Simulation summary

Calculations on the Mn_i defect in zinc blende GaP (F-43m, no. 216) with HSE06 yield a shortest Mn–P separation, defect charge +2 of 2.40 Å, a shortest Mn–P separation, defect charge +1 of 2.34 Å and a shortest Mn–P separation, defect charge 0 of 2.32 Å.
With HSE06, we obtain for the Mn_Ga defect in ordered Ga0.25Al0.75P (P-43m, no. 215) (alloy with ordered site occupancies) a shortest Mn–P separation, defect charge +1 of 2.39 Å, a magnitude of the Mn displacement from its lattice site for defect charge +1 of 0.03 Å, a shortest Mn–P separation, defect charge 0 of 2.41 Å, a magnitude of the Mn displacement from its lattice site for defect charge 0 of 0.00 Å, a shortest Mn–P separation, defect charge -1 of 2.44 Å and a magnitude of the Mn displacement from its lattice site for defect charge -1 of 0.00 Å.